Calculated properties

## CaLaON (No. 57)
HSE06 results
calculated E_gap: 2.0 eV

## CrO₂Cl₂ (No. 4)
HSE06 results
calculated E_gap: 3.5 eV

## Ca₂FeTaO₆ (No. 14)
HSE06 results
calculated E_gap: 3.7 eV

## NbPd2Se3 (P21/m)
r2SCAN+rVV10 results
calculated E_gap: 0.0 eV

## BaTe3S6 (Cmc21)
HSE06 results
calculated E_gap: 1.1 eV

## C₁₇H₁₄N₄S (No. 4)
HSE06 results
calculated E_gap: 2.8 eV

## Pt₃Ga₅Si (No. 15)
r2SCAN results
calculated E_gap: 0.0 eV

## SrLa4Al4TiO15 (Pmma)
HSE06 results
calculated E_gap: 3.7 eV